{"compound": "MgCdZn2Te4", "space_group": "P3m1", "method": "HSE", "theoretical band gap [eV]": 1.82}
{"compound": "wurtzite aluminium phosphide", "system": "at p = 2 GPa", "experimental value": "AlP (zinc blende, F-43m) at ambient pressure: band gap 2.43 eV (298 K)", "method": "r²SCAN", "theoretical band gap [eV]": 2.28}
{"compound": "F6 Fe1 La1", "space_group": "Fm-3m, cubic", "system": "+0.8% equibiaxial strain in (110)", "method": "HSE", "theoretical band gap [eV]": 5.19}
{"compound": "ZnPt2In", "space_group": "Pmm2", "system": "+1% biaxial strain in the (010) plane, other dimensions held", "method": "r²SCAN", "theoretical band gap [eV]": 0.00}
{"compound": "As2Se3", "space_group": "C2/m", "system": "+1.5% uniaxial strain along [100]", "experimental value": "unstrained As2Se3 (amorphous): optical gap 1.76 eV (298 K, Tauc gap)", "method": "HISS", "theoretical band gap [eV]": 1.33}
{"compound": "chalcopyrite CdSnP2", "space_group": "I-42d", "experimental value": "band gap 1.17 eV (chalcopyrite, 298 K, direct)", "method": "HSE12", "theoretical band gap [eV]": 1.43}
{"compound": "beryllium sulphide", "space_group": "P42/mnm, tetragonal", "experimental value": "BeS (F-43m): band gap 5.5 eV", "method": "HSE", "theoretical band gap [eV]": 4.27}
{"compound": "B4 N3 P1", "space_group": "Pm, monoclinic", "method": "PBEsol+D3(BJ)", "theoretical band gap [eV]": 0.82}